Computed values

LiFeAs (space group No. 129)
functional: r²SCAN
mean atoms-in-molecules (AIM) charge on Li: 0.88 e
mean atoms-in-molecules (AIM) charge on Fe: 0.40 e
mean atoms-in-molecules (AIM) charge on As: -1.28 e

Cr2RhIr5 (space group No. 38)
functional: r²SCAN
mean atoms-in-molecules (AIM) charge on Cr: 1.10 e
mean atoms-in-molecules (AIM) charge on Rh: -0.16 e
mean atoms-in-molecules (AIM) charge on Ir: -0.41 e

Sc2InN (space group Cmcm)
functional: r²SCAN
mean atoms-in-molecules (AIM) charge on Sc: 1.51 e
mean atoms-in-molecules (AIM) charge on In: -0.99 e
mean atoms-in-molecules (AIM) charge on N: -2.04 e

La4GeAs2Te (space group No. 10)
functional: r2SCAN+rVV10
mean atoms-in-molecules (AIM) charge on La: 1.61 e
mean atoms-in-molecules (AIM) charge on Ge: -1.74 e
mean atoms-in-molecules (AIM) charge on As: -1.69 e
mean atoms-in-molecules (AIM) charge on Te: -1.31 e

Cs2NaMoBr6 (space group Fm-3m)
functional: r2SCAN+U+rVV10
mean atoms-in-molecules (AIM) charge on Cs: 0.86 e
mean atoms-in-molecules (AIM) charge on Na: 0.87 e
mean atoms-in-molecules (AIM) charge on Mo: 1.57 e
mean atoms-in-molecules (AIM) charge on Br: -0.69 e

Rb2PaU3O12 (space group R-3m)
functional: r²SCAN
mean atoms-in-molecules (AIM) charge on Rb: 0.94 e
mean atoms-in-molecules (AIM) charge on Pa: 3.01 e
mean atoms-in-molecules (AIM) charge on U: 2.98 e
mean atoms-in-molecules (AIM) charge on O: -1.15 e

La2Pt4InGe3 (space group No. 115)
functional: r²SCAN
mean atoms-in-molecules (AIM) charge on La: 1.67 e
mean atoms-in-molecules (AIM) charge on Pt: -1.14 e
mean atoms-in-molecules (AIM) charge on In: 0.55 e
mean atoms-in-molecules (AIM) charge on Ge: 0.23 e

PtBrCl3 (space group Cc)
functional: r2SCAN+rVV10
mean atoms-in-molecules (AIM) charge on Pt: 0.96 e
mean atoms-in-molecules (AIM) charge on Br: -0.15 e
mean atoms-in-molecules (AIM) charge on Cl: -0.27 e

Mg6Au5As (space group No. 71)
functional: r²SCAN
mean atoms-in-molecules (AIM) charge on Mg: 1.62 e
mean atoms-in-molecules (AIM) charge on Au: -1.62 e
mean atoms-in-molecules (AIM) charge on As: -1.63 e

K2AgGeCl5 (space group Cmc21)
functional: r2SCAN+rVV10
mean atoms-in-molecules (AIM) charge on K: 0.87 e
mean atoms-in-molecules (AIM) charge on Ag: 0.59 e
mean atoms-in-molecules (AIM) charge on Ge: 1.15 e
mean atoms-in-molecules (AIM) charge on Cl: -0.69 e

C16H13Cl2FN2OS (space group No. 2)
functional: r2SCAN+rVV10
mean atoms-in-molecules (AIM) charge on F: -0.69 e

La2Pd4Zn3Al (space group No. 115)
functional: r²SCAN
mean atoms-in-molecules (AIM) charge on La: 1.59 e
mean atoms-in-molecules (AIM) charge on Pd: -1.18 e
mean atoms-in-molecules (AIM) charge on Zn: 0.07 e
mean atoms-in-molecules (AIM) charge on Al: 1.34 e